Simulation summary

With HSE12s, we obtain for Tl$_4$SbBi$_3$ (space group #215) a ν$_H$ of 0.308, a longitudinal sound velocity v$_l$ (polycrystalline) of 2.511 km s⁻¹, a polycrystalline transverse sound velocity of 1.322 km s⁻¹ and a Debye temperature from elastic wave velocities of 128.9 K.

With PBEsol, we obtain for Mo$_2$TiTa (space group #12) a ν$_H$ of 0.358, a longitudinal sound velocity v$_l$ (polycrystalline) of 5.272 km s⁻¹, a polycrystalline transverse sound velocity of 2.477 km s⁻¹ and a Debye temperature from elastic wave velocities of 330.1 K.